Within PET-OMat-S (machine-learned potential), MnNi2In3 (P4/mmm) (at 3 GPa) is found to have a volume of 15.8 Å³/atom.
monoclinic HInS (No. 6) (+2% axial strain in the [001] direction) was studied in PET-MAD-S 1.6+D3(BJ) (machine-learned potential), where its volume equals 21.9 Å³/atom.